We ran HSE06 + Boltzmann transport with a constant relaxation time on barium monosilicide (BaSi) in Cmcm (structure optimized with r2SCAN, axes chosen so that b > a > c) (remark: the same calculation in r2SCAN missed its lab check on Hall coefficients for a constant mean free path; the mean Hall coefficient's sign depends on the scattering that is assumed; so anisotropic that a polycrystal's value can lie far from the mean) and found that its normal Hall coefficient at 295 K (low field along a, negative for n-type conduction) is -45.7 ×10⁻¹⁰ m³/C, its initial slope dρ_H/dB of the ordinary Hall resistivity for B ∥ b at 295 K (negative if electron-like) is 161 ×10⁻¹⁰ m³/C, its low-field ordinary Hall coeff. (295 K, B ∥ c, n-type negative) is -15.3 ×10⁻¹⁰ m³/C and its orientationally averaged weak-field ordinary Hall coefficient at 295 K is 33.2 ×10⁻¹⁰ m³/C.
When D022 Ga3Nb (r²SCAN geometry) is calculated with HSE06 + Boltzmann transport with a constant mean free path (remark: the same calculation in r2SCAN missed its lab check), the normal Hall coefficient at 295 K (low field along a, negative for n-type conduction) is -18.7 ×10⁻¹⁰ m³/C, the low-field ordinary Hall coeff. (295 K, B ∥ c, n-type negative) is 51.8 ×10⁻¹⁰ m³/C and the orientationally averaged weak-field ordinary Hall coefficient at 295 K is 4.83 ×10⁻¹⁰ m³/C.
When LaRuSi in P4/nmm (r2SCAN structure) is calculated with PBEsol + Boltzmann transport with a constant relaxation time (remark: the same calculation in r2SCAN missed its lab check on Hall coefficients for a constant mean free path; a component's sign depends on the scattering that is assumed), the normal Hall coefficient at 295 K (low field along a, negative for n-type conduction) is -1.05 ×10⁻¹⁰ m³/C, the low-field ordinary Hall coeff. (295 K, B ∥ c, n-type negative) is 2.26 ×10⁻¹⁰ m³/C and the orientationally averaged weak-field ordinary Hall coefficient at 295 K is 0.054 ×10⁻¹⁰ m³/C.
When LaOsGe3 in I4mm (r2SCAN structure) is calculated with r²SCAN + SOC + Boltzmann transport with a constant relaxation time (remark: the same calculation in r2SCAN missed its lab check on Hall coefficients for a constant mean free path), the normal Hall coefficient at 295 K (low field along a, negative for n-type conduction) is 4.07 ×10⁻¹⁰ m³/C, the low-field ordinary Hall coeff. (295 K, B ∥ c, n-type negative) is 3.26 ×10⁻¹⁰ m³/C and the orientationally averaged weak-field ordinary Hall coefficient at 295 K is 3.80 ×10⁻¹⁰ m³/C.
When MnP-type palladium monosilicide (geometry optimized at the r²SCAN level, axis convention b < a < c) is calculated with r²SCAN + SOC + Boltzmann transport with a constant relaxation time (remark: the same calculation in r2SCAN missed its lab check on Hall coefficients for a constant mean free path), the normal Hall coefficient at 295 K (low field along a, negative for n-type conduction) is 0.609 ×10⁻¹⁰ m³/C, the initial slope dρ_H/dB of the ordinary Hall resistivity for B ∥ b at 295 K (negative if electron-like) is -3.00 ×10⁻¹⁰ m³/C, the low-field ordinary Hall coeff. (295 K, B ∥ c, n-type negative) is 0.610 ×10⁻¹⁰ m³/C and the orientationally averaged weak-field ordinary Hall coefficient at 295 K is -0.593 ×10⁻¹⁰ m³/C.
When B2 ScRu in Pm-3m (r2SCAN structure) is calculated with r²SCAN + SOC + Boltzmann transport with a constant mean free path (remark: the same calculation in r2SCAN missed its lab check), the ordinary low-field Hall coefficient RH at 295 K (negative for electrons) is 0.895 ×10⁻¹⁰ m³/C.
When Zr3Al3C5 in P63/mmc (r2SCAN structure) is calculated with PBEsol + Boltzmann transport with a constant relaxation time (remark: the same calculation in r2SCAN missed its lab check on Hall coefficients for a constant mean free path; so anisotropic that a polycrystal's value can lie far from the mean; numerically unsure, as it hardly conducts in one direction), the normal Hall coefficient at 295 K (low field along a, negative for n-type conduction) is -6.53 ×10⁻¹⁰ m³/C, the low-field ordinary Hall coeff. (295 K, B ∥ c, n-type negative) is -5.14 ×10⁻¹⁰ m³/C and the orientationally averaged weak-field ordinary Hall coefficient at 295 K is -6.06 ×10⁻¹⁰ m³/C.
When CuHf4Si4 in C2/m (r2SCAN-optimized geometry with lattice parameters b < c < a) is calculated with r²SCAN + SOC + Boltzmann transport with a constant mean free path (remark: the same calculation in r2SCAN missed its lab check), the orientationally averaged weak-field ordinary Hall coefficient at 295 K is 6.64 ×10⁻¹⁰ m³/C.